| crystal | space group | system | theory | result |
|---|---|---|---|---|
| Ti2GaN MAX phase | - | (10-10) face | r2SCAN | work function 3.88 eV |
| AgAsO3 | R-3 | (11-26) face | r2SCAN | surface energy σ 0.53 J/m^2 |
| YZr4N4 | I4/m | - | r²SCAN, quasi-harmonic to first order | mean linear thermal expansion coefficient at 300 K from r2SCAN 6.5 ×10⁻⁶ K⁻¹; linear thermal expansivity α averaged from 300 K to 1000 K using the r2SCAN meta-GGA 7.5 ×10⁻⁶ K⁻¹; r2SCAN-calculated mean Grüneisen constant at 300 K 1.54; thermal pressure coefficient αK_T at 300 K calculated with r²SCAN 3.76 MPa/K |
| bismuth scandium oxide | R3c | (01-12) face | r2SCAN | surface energy σ 0.75 J/m^2 |
| tristrontium aluminate | R-3 | - | r2SCAN | net magnetization 0.00 μB/atom |
| Y3Te2 | Pnma | - | r2SCAN | ρ 6.04 g/cm3; energy above the convex hull of competing phases -4 meV per atom; cohesive energy per atom 4.63 eV atom⁻¹; total DOS at the Fermi energy 0.38 per eV per atom |
| β-manganese(II) pyrovanadate | - | transition: either | HSE06 fit to orders | paramagnetic Curie temperature θp by energy-mapping analysis with HSE06 38 K |
| Fe3Rh4Ga | P4/mmm | - | r2SCAN | net magnetization 1.65 μB/atom |
| BaMg2O3 | Immm | - | r2SCAN | shear modulus G 68 GPa; Young's modulus (Y) 171 GPa |
| rhombohedral LaFeO3 | R-3c | (11-20) surface | r2SCAN | surface energy σ 1.11 J/m^2 |
| MnAlB | Cmcm | - | r2SCAN | ρ 4.89 g/cm3; energy above the convex hull of competing phases 32 meV per atom; cohesive energy per atom 4.64 eV atom⁻¹; total DOS at the Fermi energy 0.26 per eV per atom |
| Ra3In2O5F2 | I4/mmm | - | HSE06 | calculated minimum direct energy gap 3.75 eV |
| LuCoAl | Amm2 | - | PBEsol+DMFT at 600 K with a fixed double counting, paramagnetic | DMFT-calculated electronic gap of the paramagnet 0.0 eV; DMFT mass renormalization 1.53; DMFT electronic specific heat coefficient per formula unit 13.2 mJ/(mol K²); maximum DMFT instantaneous local moment √⟨m_z²⟩ 1.54 μB; largest long-lived local moment along one axis in paramagnetic DMFT 0.54 μB |
| anti-K2NiF4-type Sr4P2O | - | - | derived from G0W0 from HSE06 | Eg(G0W0) − Eg(HSE06) 0.65 eV |
| rock-salt lead polonide | - | - | r²SCAN+rVV10 | ΔEf -0.34 eV atom⁻¹ |
| CrMnSi2 | P2_1 | (10-2) face | r2SCAN | surface energy σ 1.98 J/m^2 |